DFT results

Within DFT-r2SCAN, YMgGa in P-62m, no. 189 is found to have a localised surface plasmon Q factor (−ε1/ε2) for 350 nm light of 0.44, a 350 nm reflectivity of 53 %, a luminous transmittance in daylight (10 nm film) of 18 % and a polarised reflectance contrast ΔR at 350 nm of 10 points. BiSn2Te2 in R-3m, no. 166 was studied in DFT-r2SCAN, where its localised surface plasmon Q factor (−ε1/ε2) for 350 nm light equals 2.16, its 350 nm reflectivity equals 79 %, its luminous transmittance in daylight (10 nm film) equals 10 % and its polarised reflectance contrast ΔR at 350 nm equals 0 points.